Crystal, Symmetry, Functional, Remark, Result
HfZrPd₆, #166, DFT (r2SCAN), -, shear modulus μ 81 GPa; Young's modulus E 214 GPa
BeMnF₆, #5, "the RPA on a reaction (on r²SCAN's orbitals, with some energies from r²SCAN)", with the correction of another form of a product, RPA average voltage vs. Li down to 1.5 V 3.51 V